Calculated properties

BaBi2Ta2O9 [I4/mmm] / DFT (r2SCAN) / D_calc: 9.18 g cm⁻³ / signed distance to the hull of all other phases (positive above): 16 meV/atom / atomisation energy per atom: 5.99 eV per atom